According to PET-OMAD-S (machine-learned potential), tetragonal In2BP3 (#119) (-3.6% equibiaxial strain in (001)) has an average volume per atom of 19.2 Å^3/atom. At the GGA-PBEsol level, Ba2AuCuP2 (P-6m2) shows a K_0 of 68 GPa. At the r²SCAN level, orthorhombic Mg2GaPN4 (#31) (-0.8% equibiaxial strain in (001)) shows an a-axis length of 6.095 Å, a b of 5.588 Å, a c of 5.099 Å, a density ρ of 3.927 g/cm³, a mean nearest-neighbour distance of 1.776 Å and a shortest N–X distance (X in the first shell) of 1.641 Å. At the PET-OMAD-S+D3(BJ) (machine-learned potential) level, trigonal KLiMgTe2 (#156) (remark: without LO-TO splitting) shows a highest phonon wavenumber at q = 0 (without LO–TO splitting) of 333 cm-1.